Within DFT (r2SCAN), Hf3In on amorphous SiO2 (remark: a learned potential made the glass) is found to have an effective work function of 4.09 eV, a work function of the parted electrode of 3.82 eV and a unrelaxed work of separation of 1.70 J/m². the interface between Ga3Pt and amorphous Al2O3 was studied in DFT (r2SCAN) (remark: a learned potential made the glass; this method failed a lab check: effective work function on HfO₂), where its effective work function equals 3.90 eV.